DFT results

According to r2SCAN, Be1 Cd6 Se1 Te6 (R3m, #160) has a formation energy from the elements of -0.50 eV per atom.

At the r²SCAN+rVV10 level, Zr6Ti4AgAu (I4/mmm) shows a formation energy from the elements of -0.09 eV per atom.

According to mBEEF, Cu5 In1 (C2/m, #12) (remark: doubtful: it includes the strain energy of another functional's geometry) has a formation energy from the elements of 0.01 eV per atom.

According to MACE-MPA-0 (machine-learned potential), Al6 Mn3 Nb1 V2 (Imm2, #44) has a formation energy from the elements of -0.20 eV per atom.

At the PET-MAD-S 1.6 (machine-learned potential) level, Hf1 Mg1 Pd2 (P6_3/mmc, #194) shows a formation energy from the elements of -0.65 eV per atom.

According to r2SCAN, Cu1 Fe1 Sb1 (P4/nmm, #129) has a formation energy from the elements of 0.05 eV per atom.

According to r²SCAN+SOC, Bi1 Cd1 Li2 Mg1 Sb1 (Pmm2, #25) has a formation energy from the elements of -0.50 eV per atom.

According to PBEsol, HfAuGa (F-43m) has a formation energy from the elements of -0.53 eV per atom.

At the r2SCAN level, YScCdAg (P4mm) shows a formation energy from the elements of -0.34 eV per atom.

At the SevenNet-0+D3(BJ) (machine-learned potential) level, As2 F2 O6 Ti1 (P-3, #147) shows a formation energy from the elements of -1.89 eV per atom.

At the r2SCAN level, Mn1 Ni5 (Cmmm, #65) shows a formation energy from the elements of -0.13 eV per atom.

According to r2SCAN, Ir1 Mo2 (P-6m2, #187) has a formation energy from the elements of 0.03 eV per atom.

According to PBEsol, ordered Na0.5Li0.5AuPbTe2 (P2, #3) has a formation energy from the elements of -0.40 eV per atom.

According to BLYP, Cd1 Pb2 Sn2 Te5 (P3m1, #156) has a formation energy from the elements of -0.42 eV per atom.

At the HSE06 level, As1 B1 Ga1 Sb1 (Pmm2, #25) (remark: doubtful: it includes the strain energy of another functional's geometry) shows a formation energy from the elements of 0.10 eV per atom.

At the HSE06 level, In1 Pt6 Ti1 (P4/mmm, #123) shows a formation energy from the elements of -0.81 eV per atom.